Relaxed structures from a DFT study of the recoil ejection of F from the surface of Si(110), with one H on each top Si atom, then modified (H replaced by F: 7.2 per nm²)

They can include metastable forms, forms that only their symmetry keeps from distorting, and reference structures, such as a clean host or a free molecule. Many lattices were held, and may come from another functional. Learned potentials proposed many of the starting structures, and made any amorphous part.

A slab (9 F, 15 H and 60 Si atoms), relaxed in r2SCAN with the first 24 atoms held:
84
Lattice="11.531 0 0 0 10.8715 0 0 0 24.2" pbc="T T F"
H 0 0.874 2
H 3.844 0.874 2
H 7.687 0.874 2
H 1.922 3.203 2
H 5.766 3.203 2
H 9.609 3.203 2
H 0 6.309 2
H 3.844 6.309 2
H 7.687 6.309 2
H 1.922 8.639 2
H 5.766 8.639 2
H 9.609 8.639 2
Si 0 0 3.214
Si 3.844 0 3.214
Si 7.687 0 3.214
Si 1.922 4.077 3.214
Si 5.766 4.077 3.214
Si 9.609 4.077 3.214
Si 0 5.436 3.214
Si 3.844 5.436 3.214
Si 7.687 5.436 3.214
Si 1.922 9.513 3.214
Si 5.766 9.513 3.214
Si 9.609 9.513 3.214
Si 0.002 1.356 5.128
Si 3.844 1.356 5.128
Si 7.688 1.357 5.127
Si 1.925 2.716 5.13
Si 5.765 2.716 5.129
Si 9.61 2.714 5.126
Si 0.001 6.791 5.127
Si 3.844 6.79 5.131
Si 7.688 6.792 5.125
Si 1.924 8.149 5.127
Si 5.765 8.15 5.127
Si 9.61 8.149 5.125
Si 3.843 -0.001 7.048
Si 9.61 4.068 7.048
Si 0.001 5.427 7.041
Si 7.688 5.425 7.037
Si 1.924 9.512 7.047
Si 5.765 9.513 7.046
Si 9.61 9.508 7.045
Si 0.001 10.865 7.043
Si 7.688 10.865 7.042
Si 1.924 4.073 7.056
Si 5.763 4.075 7.054
Si 3.842 5.439 7.058
Si 7.69 6.788 8.949
Si 7.685 1.349 8.963
Si -0.001 1.352 8.963
Si 3.842 1.364 8.969
Si 1.914 2.725 8.988
Si 5.771 2.725 8.988
Si 9.606 2.711 8.967
Si 0.003 6.797 8.951
Si 3.844 6.8 8.982
Si 9.609 8.149 8.958
Si 1.924 8.168 8.976
Si 5.772 8.159 8.971
Si 1.909 4.118 10.898
Si 5.762 4.119 10.898
Si 9.605 4.056 10.897
Si 7.708 5.429 10.864
Si 11.499 5.433 10.862
Si 3.836 5.453 10.913
Si 1.912 9.548 10.898
Si 5.784 9.538 10.891
Si 9.614 9.477 10.899
Si 3.856 10.869 10.889
Si 7.727 10.858 10.881
Si 11.5 10.863 10.881
H 9.612 3.194 12.108
H 3.842 6.331 12.113
F 7.763 6.419 12.144
F 11.446 6.414 12.148
H 9.611 8.608 12.106
F 3.893 0.938 12.201
F 7.799 0.966 12.168
F 11.435 0.964 12.172
F 1.875 3.203 12.229
F 5.775 3.207 12.23
F 1.891 8.604 12.211
F 5.759 8.603 12.211
